Compound  Space group  System  Functional  Remark  Result
Ni2CuGa  P4/mmm  -  PBEsol  -  wavenumber of the lowest-lying optical phonon at the Brillouin zone centre (negative if imaginary) 159.3 cm-1
ordered AlP$_{0.75}$Sb$_{0.25}$  Amm2, No. 38  +1% uniaxial strain along [100]  HSE06  -  calculated E$_{gap}$ 1.11 eV
Ba2ErPO6  Fm-3m, #225  -  PBEsol+SOC  -  maximum site-projected spin moment 2.687 Bohr magnetons; maximum on-site orbital magnetic moment (absolute value) 4.062 Bohr magnetons
InYO2  P63/mmc  -  LDA  without LO-TO splitting  highest Γ-point phonon frequency 584 cm-1
FeNi$_{2}$RuY$_{4}$  I4/mmm, No. 139  -0.75% biaxial strain in the (110) plane  r2SCAN  -  (110) out-of-plane strain 0.455 %
Ag$_{2}$CaS$_{2}$  P-3m1, No. 164  -  PET-OMAD-S+D3(BJ) (machine-learned potential)  -  volume per atom 18.9 Å^3/atom
IrNiP$_{2}$Sr  I-4m2, No. 119  on the lattice of CaIrNiP2  OFR2  -  electronic density of states near the Fermi level (within about 0.2 eV) 0.665 states/eV per atom
CdNi$_{4}$Yb  F-43m, No. 216  -1% biaxial strain in the (111) plane  HISS  -  volume per atom 13.9 Å^3/atom
ordered Sc$_{0.2}$Ga$_{0.6}$In$_{0.2}$N  Imm2, No. 44  -  vdW-DF2  -  volume per atom 11.6 Å^3/atom
Hf3Ir6Zn2Ga  Immm  -  MACE-MPA-0 (machine-learned potential)  without LO-TO splitting  highest Γ-point phonon frequency 183 cm-1
AgTlGeF6  P312  -3% biaxial strain in the (0001) plane  SevenNet-0 (machine-learned potential)  -  strain energy E$_{s}$ 5.975 meV per atom; avg. in-plane stress (+ = tension) -1.643 GPa
Cl$_{3}$Cs$_{2}$K  P-3m1, No. 164  -  PET-MAD-S 1.6 (machine-learned potential)  -  wavenumber of the lowest-lying optical phonon at the Brillouin zone centre (negative if imaginary) 44.72 cm-1
Cu$_{5}$Nb  F-43m, No. 216  at 6 GPa  optB86b-vdW  -  electronic density of states near the Fermi level (within about 0.2 eV) 0.496 states/eV per atom
Pb6ZnSTe6  R3m  -  PBEsol  -  wavenumber of the lowest-lying optical phonon at the Brillouin zone centre (negative if imaginary) 23.28 cm-1
Al$_{4}$Ga$_{3}$La  P4/mmm, No. 123  -  LDA  -  heat of formation -0.26 eV atom⁻¹
C$_{2}$MoN$_{3}$Nb$_{4}$  P-6m2, No. 187  -  PBEsol  without LO-TO splitting  highest Γ-point phonon frequency 710 cm-1